Compound  System  Method  Remark  Result
the reaction WBr2* + H* → WBr* + HBr* on W(110)  -  harmonic transition-state theory on r2SCAN+rVV10//rev-vdW-DF2  the same calculation in rev-vdW-DF2 missed its lab check on barriers; probably too high; only an estimate, as no saddle converged  log10 of the forward rate constant in s⁻¹ (200 °C, per site at unit coverages) -20.3; log10 of the forward rate constant in s⁻¹ (300 °C, per site at unit coverages) -14.1; log10 of the forward rate constant in s⁻¹ (400 °C, per site at unit coverages) -9.7; log10 of the backward rate constant in s⁻¹ (300 °C, per site at unit coverages) 8.2
dissociation of adsorbed CH2CCH into adsorbed CHCCH and H on Ru(10-11)  -  RPBE//rev-vdW-DF2  not checked against measurements  reaction energy (each species adsorbed separately) -0.36 eV
bare Mo(110)  surface Mo atom (bonded to 10 Mo, and to O and Cu of the adsorbate; 0.1 Å above the adsorbate-free surface's top heavy atom) beside the adsorbed product of the step Cu(acac)2 → Cu(acac)* + acac*, coverage 0.89 per nm²  r2SCAN on r2SCAN+rVV10 geometries  the product may have lower forms  Bader charge of Mo (ground state) 0.36 e; Bader charge of Mo (with the core hole, counting its charge) -0.10 e
amorphous In-Ga-Zn oxide (In:Ga:Zn = 1:3:2)  Zn atom (bonded to 4 O; 3.98 Å from the defect) at interstitial H (charge -1; as H on metal; nearest metals Ga at 1.5 Å, Zn at 2.6 Å, Ga at 3.0 Å, Ga at 3.0 Å and Ga at 3.1 Å)  LAK on r2SCAN geometries  such values missed their lab check; a learned potential made the glass; usually not the lowest form at this charge  quadrupole coupling C_Q of ⁶⁷Zn 11.1 MHz
non-crystalline In-Ga oxide of metal composition In:Ga = 1:2  O atom (bonded to 2 In and 1 Ga at 2.02 to 2.07 Å), defect-free quenched configuration #1  r2SCAN with semicore states  such values missed their lab check; a learned potential made the glass  quadrupole coupling C_Q of ¹⁷O 5.34 MHz
low-cristobalite SiO2(101) carrying 4.9 single silanol (≡Si–OH) sites per nm²  etch step (*O)2HfF2 + H2O(g) → (*O)HfF2(OH) + *OH (H2O breaking the Hf-O back bond; once the site has reacted with 1 HF; Hf in place of the reacting Si atom; the site also has a dative bond to *OH), periodic slab with a lateral area of 1.63 nm²  rev-vdW-DF2//r2SCAN+rVV10  not checked against measurements  adsorption energy before reaction (negative if bound) -0.89 eV; reaction energy (from the separated reactants to the product) -0.02 eV
β-silicon carbide  magnesium substitutional on silicon (Mg_Si), lowest formation energy configuration for each q  DD-r2SCAN  not checked against measurements  lowest principal value of the elastic dipole (positive if it expands the crystal) (charge 0) 8.8 eV; middle principal value of the elastic dipole (positive if it expands the crystal) (charge 0) 9.2 eV; highest principal value of the elastic dipole (positive if it expands the crystal) (charge 0) 15.0 eV
excess In atom in non-crystalline Ta2O5  E_F halfway between the valence and conduction band edges  PBEsol on r2SCAN geometries  not checked against measurements; a learned potential made the glass  most stable charge state 3 e
process Mo(NH2)F4(a) → Mo(HF)(NH)F3(a) on a β-Mo2N(001) slab terminated by Mo/N  -  optB88-vdW//rev-vdW-DF2  this method puts whole depositions too far uphill  reaction energy (each species adsorbed separately) 1.14 eV
gaseous OsF3⁺  cation of: osmium trifluoride  ωB97M-V//ωB97X-D3(BJ)  -  ground-state spin multiplicity 3
Ba-substituted polar orthorhombic Hf0.5Zr0.5O2 with Ba on 6.25% of cation sites and 3.12% of the O sites vacant to compensate it  (001) film, -2% biaxial strain, one Hf15Zr15Ba2O62 SQS  r2SCAN+rVV10  not checked against measurements  lattice constant a 5.191 Å; lattice constant b 4.934 Å; lattice constant c 5.190 Å
HI adsorbate on the Al termination of θ-CuAl2(001) with an existing oxygen adlayer of 13.7 atoms nm⁻²  simulation cell of 1.46 nm² in the surface plane  rev-vdW-DF2  this method missed its lab check on clean surfaces; the surface itself rearranges; the layer rearranges into a lower form than its reference; an adsorbed state may be short-lived; the layer has a lower arrangement that the search missed; may include a further rebuilding of the surface; it binds differently on the clean surface  change in adsorption energy from the clean surface (positive if weaker) 0.40 eV
gaseous Ti(MeCp)Cl3  name: trichloro(methylcyclopentadienyl)titanium  ωB97M-V without VV10//ωB97X-D3(BJ)  not checked against measurements  mean static electronic polarizability 21.1 Å³
non-polar orthorhombic (Pbcn) HfO2 with Ce on 12.5% of the cation sites, with the dopants filling adjacent cation planes in turn, normal to the polar phase's a axis  relaxed lattice, Hf28Ce4O64 simulation cell  r2SCAN+rVV10  -  volume per cation site 37.06 Å³
an isolated pair of neutral H and Te atoms  lowest electronic state found, classical scattering by the repulsive part of the potential, by centre-of-mass energy  scalar-relativistic LDA  not checked against measurements  momentum-transfer cross section (at 100 eV) 1.20 Å²; momentum-transfer cross section (at 300 eV) 0.558 Å²; momentum-transfer cross section (at 1000 eV) 0.207 Å²; momentum-transfer cross section (at 3000 eV) 0.0667 Å²
an isolated pair of neutral H and N atoms  lowest electronic state found, head-on collision, by centre-of-mass energy  scalar-relativistic LDA  not checked against measurements  distance of closest approach (at 1 eV) 0.700 Å; distance of closest approach (at 3 eV) 0.660 Å; distance of closest approach (at 10 eV) 0.571 Å; distance of closest approach (at 30 eV) 0.4482 Å; distance of closest approach (at 100 eV) 0.2925 Å; distance of closest approach (at 300 eV) 0.1624 Å